Simulation summary

With HSE, we obtain for monoclinic Mn₂S₄V(001) (#12) (10.4 Å thick film) a net magnetic moment μ of 1.57 μB/atom.
With GGA-PBEsol, we obtain for a (010) film of FePt₃V₂ (thickness ≈ 11 Å, indexed as {110} in the underlying tetragonal cell, Co substituted for the outermost Pt) (remark: doubtful) a net magnetic moment μ of 0.14 μB/atom.
With r²SCAN, we obtain for orthorhombic Al₅Co₂Ni₂Ru (#38) a net magnetic moment μ of 0.15 μB/atom.
Calculations on trigonal CoNi₃Pt₂ (#156) with GGA-PBEsol yield a net magnetic moment μ of 0.73 μB/atom.
Calculations on tetragonal F₄O₃Pu₄S (#121) with r²SCAN yield a net magnetic moment μ of 1.67 μB/atom.
With optPBE-vdW, we obtain for a (101) film of Fe8N (about 8 Å thick, with Al for the outermost Fe) a net magnetic moment μ of 1.68 μB/atom.
Calculations on tetragonal CrNiRh₂ (#123) with GGA-PBEsol yield a net magnetic moment μ of 0.21 μB/atom.
Calculations on orthorhombic BaCuMnSe₃(110) (#63) (3.8 Å thick film) with optB88-vdW yield a net magnetic moment μ of 0.67 μB/atom.
With optB88-vdW, we obtain for the (010) surface of WRh2Co (Ama2) (9.2 Å film) (remark: doubtful) a net magnetic moment μ of 0.12 μB/atom.
With DFT-LDA, we obtain for tetragonal Fe₂NpSi₂(100) (#139) (3.9 Å thick film) a net magnetic moment μ of 0.16 μB/atom.
Calculations on tetragonal F₆MnNaRb₂(100) (#139) (11.7 Å thick film) with HSE yield a net magnetic moment μ of 0.40 μB/atom.
Calculations on tetragonal MnSe₄SiTl₂ (#121) with PBEsol+SOC (remark: not the ground state) yield a net magnetic moment μ of 0.62 μB/atom.
Calculations on monoclinic ordered CuMg₀.₅Zn₀.₅P₂O₇ (#5) with GGA-PBEsol (remark: doubtful: two programs disagree under PBEsol) yield a net magnetic moment μ of 0.09 μB/atom.
With GGA-PBEsol, we obtain for a (110) film of AlIr₂Zn (ca. 13 Å thick, outermost iridium exchanged for cobalt) a net magnetic moment μ of 0.17 μB/atom.
Calculations on monoclinic Co₃FePt(010) (#11) (3.6 Å thick film) with r²SCAN yield a net magnetic moment μ of 1.95 μB/atom.
Calculations on TaVMo2S6Se2 (Pm) with SOGGA11 yield a net magnetic moment μ of 0.06 μB/atom.
Calculations on tetragonal Co₄Pt₅Zn(110) (#123) (7.6 Å thick film) with WC yield a net magnetic moment μ of 0.95 μB/atom.
Calculations on orthorhombic Cr₃Fe₂Mo (#38) with SCAN+rVV10 (remark: doubtful) yield a net magnetic moment μ of 0.71 μB/atom.
Calculations on GdTe2 (P4/nmm) with HSE yield a net magnetic moment μ of 2.30 μB/atom.
With rev-vdW-DF2, we obtain for a sheet of monoclinic chromium phosphorus tetrasulfide (CrPS₄) (#12) (1L nanosheet) a net magnetic moment μ of 0.50 μB/atom.
With HSE, we obtain for trigonal AgCo₂Ru(112̄0) (#156) (7.9 Å thick film) a net magnetic moment μ of 1.32 μB/atom.
With GGA-PBEsol, we obtain for tetragonal Ge₂IrMo₂Ni(001) (#115) (12.6 Å thick film) a net magnetic moment μ of 0.16 μB/atom.
Calculations on a sheet of Mg2MnCl6 (C2/m) (1 layer) with HISS yield a net magnetic moment μ of 0.56 μB/atom.
Calculations on rhombohedral BrEu₂P(101̄0) (#166) (7.3 Å thick film) with HSEsol yield a net magnetic moment μ of 3.50 μB/atom.